* HfN4NbV2 (space group P-6m2, #187): r²SCAN heat of formation -1.3 eV atom⁻¹
* TaWGe4 (space group P4/mmm): r²SCAN heat of formation 0.0 eV atom⁻¹